Calculated properties

Crystal, Method, Compressional wave velocity vp [km/s], S-wave velocity VS [km/s], Debye characteristic temperature [K], lab value
A15 Nb3Au, vdW-DF3-opt2, 4.98, 2.38, 297, "Debye temperature = 280 K (A15, calorimetric)"